{"formula": "IrAl", "sg": "Pm3̄m", "case": "free-standing 0.98 nm diameter [110] nanowire, 24 atoms/cell, cell formula Al₁₂Ir₁₂, 300 K, I ∥ wire axis", "xc": "r²SCAN", "remark": "not checked against measurements", "Sharvin conductance at a Fermi-level offset of -0.2 eV [G₀]": 7.13, "Sharvin conductance at a Fermi-level offset of -0.1 eV [G₀]": 6.09, "Sharvin conductance at a Fermi-level offset of +0.1 eV [G₀]": 8.66, "Sharvin conductance at a Fermi-level offset of +0.2 eV [G₀]": 8.02}
{"formula": "Pt", "sg": "Fm3̄m", "case": "free-standing 1.95 nm diameter [110] nanowire, temperature 300 K, axial current flow, 55 atoms in the 1D unit cell", "xc": "r2SCAN on rescaled PBEsol geometries", "remark": "not checked against measurements; the k-mesh may miscount a channel", "ballistic conductance [G₀]": 51.1, "specific ballistic conductance Gb/A [×10¹⁵ S/m²]": 1.31, "ballistic conductance per unit area relative to bulk": 0.644, "electrical conductivity normalized to the bulk value for the same constant relaxation time": 0.434}
{"formula": "W", "sg": "Im3̄m", "case": "free-standing 0.61 nm diameter [111] nanowire, temperature 300 K, axial current flow, 5 atoms in the 1D unit cell", "xc": "PBEsol + non-self-consistent spin-orbit coupling on rescaled r2SCAN geometries", "remark": "not checked against measurements", "Sharvin conductance at a Fermi-level offset of -0.2 eV [G₀]": 4.67, "Sharvin conductance at a Fermi-level offset of -0.1 eV [G₀]": 5.40, "Sharvin conductance at a Fermi-level offset of +0.1 eV [G₀]": 6.00, "Sharvin conductance at a Fermi-level offset of +0.2 eV [G₀]": 5.83}
{"formula": "Os", "sg": "P6₃/mmc", "case": "free-standing 0.64 nm diameter [0001] nanowire, temperature 300 K, axial current flow, 10 atoms in the 1D unit cell", "xc": "r²SCAN", "remark": "not checked against measurements; magnetic here, unlike the bulk, perhaps spuriously; functionals differ widely on its moments", "ballistic conductance [G₀]": 5.80, "specific ballistic conductance Gb/A [×10¹⁵ S/m²]": 1.38, "ballistic conductance per unit area relative to bulk": 0.962, "electrical conductivity normalized to the bulk value for the same constant relaxation time": 0.549, "fraction of the ballistic conductance carried by the more conductive spin channel [%]": 50}